GGA-PBEsol run on rhombohedral Au1 Ba2 I1 O2 (space group R-3m, No. 166), neutral gold monovacancy (V_Au), 24-atom cell finished: net magnetic moment of the simulation cell (spin only) = 1 μ_B, maximum local spin moment = 0.098 μ_B
GGA-PBEsol run on tetragonal B2 Ga1 In1 N4 (space group I-42m, No. 121), neutral indium monovacancy (V_In), 32-atom cell (remark: doubtful: the cell isn't fully relaxed) finished: net magnetic moment of the simulation cell (spin only) = 2.58 μ_B, maximum local spin moment = 0.388 μ_B